Compound; Case; Method; Remark; Grafting density σ with the lower energy per molecule (tested at 2.25 and 4.51) [molecules/nm²]
clean monoclinic ZrO2(-111); ordered monolayer of the amine C18H39N (R-NH2 → RNH2*, R = octadecyl); BEEF-vdW on rev-vdW-DF2 geometries; this kind of calculation missed its lab check; 2.25